Simulation summary

Task: estimate the r²SCAN result for Sr5Ti3Si16N28 (P-43m).
Answer: largest atomic magnetic moment 0.49 μB, saturation magnetization 0.04 T, absolute spin polarisation at the Fermi level 100 % and ferromagnetic stabilization energy relative to the lowest competing magnetic order 15 meV per magnetic atom

Q: What does r²SCAN give for MnCuP (P-62m)?
A: The largest atomic magnetic moment is 3.87 μB, the saturation magnetization is 0.00 T, the absolute spin polarisation at the Fermi level is 0.00 % and the ferromagnetic stabilization energy relative to the lowest competing magnetic order is -301 meV per magnetic atom.

Task: estimate the r2SCAN+rVV10 result for Cu2SiO3(SeO3) (P-1) (remark: the magnetic order is undecided).
Answer: largest atomic magnetic moment 0.68 μB, saturation magnetization 0.00 T and ferromagnetic stabilization energy relative to the lowest competing magnetic order -24 meV per magnetic atom

Q: What does r2SCAN+rVV10 give for CoGaSe3 (C2/c)?
A: The largest atomic magnetic moment is 2.22 μB, the saturation magnetization is 0.00 T and the ferromagnetic stabilization energy relative to the lowest competing magnetic order is -123 meV per magnetic atom.

Task: estimate the r2SCAN+rVV10 result for NbCo2As3 (P21/c).
Answer: largest atomic magnetic moment 1.28 μB, saturation magnetization 0.00 T, absolute spin polarisation at the Fermi level 0.00 % and ferromagnetic stabilization energy relative to the lowest competing magnetic order -17 meV per magnetic atom

Task: estimate the r2SCAN+rVV10 result for Ga2TaTe5 (P-1) (remark: the magnetic order is undecided).
Answer: largest atomic magnetic moment 0.14 μB, saturation magnetization 0.01 T, absolute spin polarisation at the Fermi level 51 % and ferromagnetic stabilization energy relative to the lowest competing magnetic order 1 meV per magnetic atom

Task: estimate the r²SCAN result for LaMnSiO5 (C2/c).
Answer: largest atomic magnetic moment 3.12 μB, saturation magnetization 0.00 T and ferromagnetic stabilization energy relative to the lowest competing magnetic order -19 meV per magnetic atom

Task: estimate the r²SCAN result for Co2Cu3 (R-3m) (remark: the magnetic order is undecided).
Answer: largest atomic magnetic moment 1.91 μB, saturation magnetization 0.00 T, absolute spin polarisation at the Fermi level 0.00 % and ferromagnetic stabilization energy relative to the lowest competing magnetic order -3.6 meV per magnetic atom

Task: estimate the r²SCAN result for Fe3Ge2Si (P6/mmm).
Answer: largest atomic magnetic moment 2.16 μB, saturation magnetization 0.00 T, absolute spin polarisation at the Fermi level 0.00 % and ferromagnetic stabilization energy relative to the lowest competing magnetic order -14 meV per magnetic atom

Q: What does r²SCAN give for ordered Zr0.5Ti1.5Mn3Co (P3m1)?
A: The largest atomic magnetic moment is 3.13 μB, the saturation magnetization is 1.03 T and the absolute spin polarisation at the Fermi level is 2 %.

Task: estimate the r²SCAN result for MgNbFe2P2 (P4/nmm).
Answer: largest atomic magnetic moment 2.55 μB, saturation magnetization 0.00 T, absolute spin polarisation at the Fermi level 0.00 % and ferromagnetic stabilization energy relative to the lowest competing magnetic order -16 meV per magnetic atom

Q: What does r²SCAN give for Ti3MoFe8 (R3m)?
A: The largest atomic magnetic moment is 2.55 μB, the saturation magnetization is 1.19 T and the absolute spin polarisation at the Fermi level is 1 %.

Q: What does r²SCAN give for TiW2Ni (Pmmm)?
A: The largest atomic magnetic moment is 0.55 μB, the saturation magnetization is 0.00 T, the absolute spin polarisation at the Fermi level is 0.00 % and the ferromagnetic stabilization energy relative to the lowest competing magnetic order is -16 meV per magnetic atom.

Task: estimate the r²SCAN result for TiCr3Al2 (P-3m1).
Answer: largest atomic magnetic moment 3.23 μB, saturation magnetization 0.13 T, absolute spin polarisation at the Fermi level 73 % and ferromagnetic stabilization energy relative to the lowest competing magnetic order -126 meV per magnetic atom

Task: estimate the r2SCAN+U result for Lu2CuFeO5 (Pmn21).
Answer: largest atomic magnetic moment 3.87 μB, saturation magnetization 0.00 T and ferromagnetic stabilization energy relative to the lowest competing magnetic order -155 meV per magnetic atom

Q: What does r2SCAN+rVV10 give for In2V2Te5 (P63mc)?
A: The largest atomic magnetic moment is 2.02 μB, the saturation magnetization is 0.18 T and the ferromagnetic stabilization energy relative to the lowest competing magnetic order is 4 meV per magnetic atom.

Q: What does GGA-PBEsol give for Zr3Co2Ni2Sn3 (I-4m2) (remark: the magnetic order is undecided)?
A: The largest atomic magnetic moment is 1.28 μB, the saturation magnetization is 0.00 T, the absolute spin polarisation at the Fermi level is 0.00 % and the ferromagnetic stabilization energy relative to the lowest competing magnetic order is -1 meV per magnetic atom.

Task: estimate the r²SCAN result for GdGaO2 (P21) (remark: the magnetic order is undecided).
Answer: largest atomic magnetic moment 6.87 μB, saturation magnetization 0.27 T, absolute spin polarisation at the Fermi level 1 % and ferromagnetic stabilization energy relative to the lowest competing magnetic order -3 meV per magnetic atom

Task: estimate the r²SCAN result for YMnZr2N4 (R3m).
Answer: largest atomic magnetic moment 3.60 μB, saturation magnetization 0.00 T, absolute spin polarisation at the Fermi level 0.00 % and ferromagnetic stabilization energy relative to the lowest competing magnetic order -253 meV per magnetic atom

Q: What does r²SCAN give for BaV3Rh5 (Pnma)?
A: The largest atomic magnetic moment is 0.86 μB, the saturation magnetization is 0.00 T, the absolute spin polarisation at the Fermi level is 0.00 % and the ferromagnetic stabilization energy relative to the lowest competing magnetic order is -5 meV per magnetic atom.

Task: estimate the r2SCAN+U result for CuTiO3 (P-1).
Answer: largest atomic magnetic moment 0.66 μB and saturation magnetization 0.00 T

Task: estimate the r²SCAN result for Tl3PbNi4O14 (R-3m) (remark: the magnetic order is undecided).
Answer: largest atomic magnetic moment 0.34 μB, saturation magnetization 0.05 T, absolute spin polarisation at the Fermi level 100 % and ferromagnetic stabilization energy relative to the lowest competing magnetic order -1 meV per magnetic atom

Q: What does r²SCAN give for MoMn4OsZn2C (Pmmm)?
A: The largest atomic magnetic moment is 3.12 μB, the saturation magnetization is 1.22 T, the absolute spin polarisation at the Fermi level is 17 % and the ferromagnetic stabilization energy relative to the lowest competing magnetic order is 54.9 meV per magnetic atom.

Task: estimate the r2SCAN+U result for MgNi2O4 (I41/amd).
Answer: largest atomic magnetic moment 0.98 μB, saturation magnetization 0.33 T and ferromagnetic stabilization energy relative to the lowest competing magnetic order 4 meV per magnetic atom